First-principles data

Formula & Space group & Functional & max. EO coefficient r$_{ij}$ [pm/V] & Maximum n³r [pm/V] & Maximum n³r/ε with ε along the applied field [pm/V] \\
\hline
CuAlSeS & Cc, monoclinic & r²SCAN & 0.81 & 13.6 & 1.58 \\
HfTi$_{2}$Pd$_{4}$Sb$_{4}$ & I$\bar{4}$2m, tetragonal & r²SCAN & 0.07 & 5.59 & 0.24 \\
YAl$_{7}$N$_{8}$ & Cm, monoclinic & r²SCAN & 1.21 & 12.4 & 1.22 \\
ZnBeSi$_{2}$N$_{4}$ & I$\bar{4}$, tetragonal & r²SCAN & 0.17 & 1.68 & 0.19 \\